DFT results

| crystal | space group | system | functional | result |
|---|---|---|---|---|
| rhombohedral Ga₂AlB₅N₈ | No. 160 | N-site C (site 6 of 8), 12.5% C | optB88-vdW | calculated occupied-unoccupied gap 0.000 eV |
| orthorhombic CaCu₃O₄ | No. 65 | O-site S, 25% S | B3LYP | calculated occupied-unoccupied gap 1.494 eV; net magnetic moment of the simulation cell (spin only) 1 Bohr magnetons; maximum site-projected spin moment 0.529 Bohr magnetons |
| HfGaF5 | C2/c | Ta substituting for Hf, 1 in 4 | DFT-HSE06 | calculated occupied-unoccupied gap 2.677 eV; net magnetic moment of the simulation cell (spin only) 1 Bohr magnetons |
| trigonal Hg₂SeTe | No. 156 | Te-site Br (site 1 of 3), 1 in 9 | DFT-HSE06 | calculated occupied-unoccupied gap 0.000 eV |
| WZ indium arsenide | - | In-site Pd, 12.5% Pd | DFT-PBEsol | calculated occupied-unoccupied gap 0.000 eV |
| monoclinic SnPt₃Se₈ | No. 10 | neutral Pt vacancy (site 2 of 3), 24-atom cell | rev-vdW-DF2 | calculated occupied-unoccupied gap 0.000 eV |
| cubic TiVRhGa | No. 216 | Rh-site Ag, 1 in 8 | r²SCAN+rVV10 | calculated occupied-unoccupied gap 0.166 eV |
| cubic mercury telluride (HgTe) | No. 216 | Hg-site Se, 1 in 16 | DFT-PBEsol | calculated occupied-unoccupied gap 0.000 eV |